[PBEsol] MgZn4Te2Se3 (Cm): GH = 22.90 GPa, Hill-averaged Young's modulus = 60.24 GPa, Poisson's ratio (Voigt–Reuss–Hill average) = 0.315, polycrystalline P-wave velocity = 4.077 km/s, polycrystalline shear wave velocity = 2.118 km/s
[HSE06] RbAu3Si (R3m), +1.5% biaxial strain in the (11-20) plane, other dimensions held: calculated Eg (direct) = 0.358 eV, E_strained − E_unstrained = 4.273 meV atom⁻¹, mean biaxial stress (tension positive) = 1.851 GPa
[mTASK] rhombohedral Zn5S4Se (No. 160): directionally averaged hole effective mass (harmonic mean) = 0.478 mₑ
[PET-OMat-S (machine-learned potential)] Cu2AuSn2 (P3m1): lowest zone-center optical phonon frequency (negative if imaginary) = 37.23 cm^-1
[MACE-MPA-0 (machine-learned potential)] tetragonal CaTl2GeSe4 (No. 121): enthalpy of formation = -0.75 eV/atom
[HSE06] tetragonal Y2ZnGa3Al4 intermetallic (No. 115): DOS near EF (about ±0.2 eV) = 0.367 states/eV per atom
[SCAN+rVV10] trigonal Cu4SSeTe2 (No. 156), +3% biaxial strain in (10-10), no Poisson relaxation: DOS near EF (about ±0.2 eV) = 0.771 states/eV per atom
[PBEsol] orthorhombic NbMo2Rh intermetallic (No. 40): atomic volume = 15.5 Å³/atom
[r2SCAN] BaAgSi6 (P4/mmm), on the lattice of BaAgGa6 (remark: doubtful): DOS near EF (about ±0.2 eV) = 0.427 states/eV per atom
[r2SCAN] monoclinic GaAlB2N4 (No. 6) (remark: doubtful): electron effective mass m* = 0.77 mₑ
[PBEsol] trigonal Ba3Zn2 intermetallic (No. 164) (remark: doubtful): bulk resistivity at room temperature = 139.4 uOhm cm
[PBEsol] GaAl2P3 (C222) (remark: without LO-TO splitting): highest Γ-point phonon frequency = 445 cm^-1
[revTPSS] YVO4 (I41/amd) (remark: doubtful: it includes the strain energy of another functional's geometry): enthalpy of formation = -2.97 eV/atom
[r2SCAN] orthorhombic InGaAlBSb4 (No. 16): atomic volume = 27.5 Å³/atom
[HSE06] tetragonal yttrium zirconium oxide Y2ZrO3 (No. 139): bulk modulus = 164 GPa
[r2SCAN] monoclinic Ca2InSbO6 (No. 12): unit-cell edge length a = 9.688 angstrom, cell parameter along the b axis = 5.649 angstrom, c = 5.622 angstrom, crystal density = 5.423 g/cm3, average distance from each atom to its closest neighbor = 2.064 angstrom, cell angle beta (conventional cell) = 124.8 °
[r2SCAN+D3(BJ)] orthorhombic CuSiSO2 (No. 26): bulk modulus = 38 GPa
[PBEsol] monoclinic scandium gallium aluminum nitride ScGaAl2N4 (No. 8): static dielectric constant κ = 10.5
[OFR2] orthorhombic barium strontium platinum germanide BaSrPt2Ge6 (No. 38): enthalpy of formation = -0.66 eV/atom
[PBEsol] Li2Ta2SeS3 (P3m1), -1.5% uniaxial strain along [1-100]: calculated Eg (direct) = 1.526 eV
[PBEsol] hexagonal Cu3Al intermetallic (No. 194): calculated band gap = 0.00 eV
[PBEsol] orthorhombic NbRuMo4 intermetallic (No. 65): atomic volume = 15.3 Å³/atom
[optB88-vdW] tetragonal gold gallium sulfide AuGaS2 (No. 122): atomic volume = 22.0 Å³/atom
[PBEsol] bixbyite Ga2O3, under an applied pressure of 3 GPa: static dielectric constant κ = 12.5 [experimental value: Ga2O3 (C2/m) at ambient pressure: static permittivity 10.2]